First-principles data

Rh4AuMg3 (space group I4/mmm, No. 139) by BEEF-vdW (remark: doubtful: it includes the strain energy of another functional's geometry) -> formation energy -0.3 eV/atom